| formula | symmetry | method | result |
|---|---|---|---|
| Y4CuGe8 | Pmm2, #25 | r²SCAN | elastic stiffness constant C11 168 GPa; elastic stiffness constant C12 49.6 GPa; elastic stiffness constant C13 55.6 GPa; elastic stiffness constant C22 144 GPa; elastic stiffness constant C23 56.1 GPa; elastic stiffness constant C33 117 GPa |
| C22H20CuN4O6 | P-1, #2 | r2SCAN+rVV10 | elastic stiffness constant C45 2.3 GPa; elastic stiffness constant C46 1.6 GPa; elastic stiffness constant C56 2.7 GPa |
| Mg2TaMoO6 | P2_1/m, #11 | r2SCAN+U | elastic stiffness constant C11 299 GPa; elastic stiffness constant C12 98.5 GPa; elastic stiffness constant C13 140 GPa; elastic stiffness constant C22 329 GPa; elastic stiffness constant C23 108 GPa; elastic stiffness constant C33 337 GPa |
| Cs2FeCrS4 | Fddd, #70 | r2SCAN+rVV10 | elastic stiffness constant C11 66.7 GPa; elastic stiffness constant C12 15.6 GPa; elastic stiffness constant C13 8.3 GPa; elastic stiffness constant C22 26.8 GPa; elastic stiffness constant C23 14.0 GPa; elastic stiffness constant C33 29.1 GPa |
| Sr4AgSn3 | Pmm2 | r²SCAN | elastic stiffness constant C11 49.1 GPa; elastic stiffness constant C12 20.9 GPa; elastic stiffness constant C13 26.8 GPa; elastic stiffness constant C22 60.1 GPa; elastic stiffness constant C23 17.6 GPa; elastic stiffness constant C33 56.6 GPa |
| Ba6PtTi5O18 | P3m1 | r²SCAN | elastic stiffness constant C11 243 GPa; elastic stiffness constant C12 88.4 GPa; elastic stiffness constant C13 65.2 GPa; elastic stiffness constant C33 254 GPa; elastic stiffness constant C44 60.9 GPa; elastic stiffness constant C14 -4.1 GPa |
| Sr2Pd2Ag3 | C2/m, #12 | r²SCAN | elastic stiffness constant C46 7.6 GPa |
| Tb3Ir3Ga8 | Immm, #71 | r²SCAN | elastic stiffness constant C11 202 GPa; elastic stiffness constant C12 70.9 GPa; elastic stiffness constant C13 72.6 GPa; elastic stiffness constant C22 165 GPa; elastic stiffness constant C23 76.9 GPa; elastic stiffness constant C33 193 GPa |
| C3N | Cmmm, #65 | r2SCAN+rVV10 | elastic stiffness constant C44 0.7 GPa; elastic stiffness constant C55 1.2 GPa; elastic stiffness constant C66 240 GPa |
| LaYCuSi3 | Fmmm, #69 | r²SCAN | elastic stiffness constant C11 222 GPa; elastic stiffness constant C12 53.1 GPa; elastic stiffness constant C13 59.6 GPa; elastic stiffness constant C22 149 GPa; elastic stiffness constant C23 49.0 GPa; elastic stiffness constant C33 220 GPa |
| Pd5Ge | Cmmm | r²SCAN | elastic stiffness constant C44 71.3 GPa; elastic stiffness constant C55 34.0 GPa; elastic stiffness constant C66 80.7 GPa |
| Ti3Pd2Si3 | Cmcm | r²SCAN | elastic stiffness constant C11 224 GPa; elastic stiffness constant C12 159 GPa; elastic stiffness constant C13 117 GPa; elastic stiffness constant C22 234 GPa; elastic stiffness constant C23 102 GPa; elastic stiffness constant C33 287 GPa |
| Ni2TiIn | Fm-3m, #225 | r²SCAN | elastic stiffness constant C11 203 GPa; elastic stiffness constant C12 144 GPa; elastic stiffness constant C44 74.1 GPa |
| BaAg(CO3)2 | C2/c | r²SCAN | elastic stiffness constant C11 130 GPa; elastic stiffness constant C12 59.9 GPa; elastic stiffness constant C13 41.7 GPa; elastic stiffness constant C22 101 GPa; elastic stiffness constant C23 40.8 GPa; elastic stiffness constant C33 59.6 GPa |
| Pt6Cu5Al | Cmmm, #65 | r²SCAN | elastic stiffness constant C44 104 GPa; elastic stiffness constant C55 101 GPa; elastic stiffness constant C66 100 GPa |
| Y8Ag2Zn | C2/m, #12 | r²SCAN | elastic stiffness constant C46 0.0 GPa |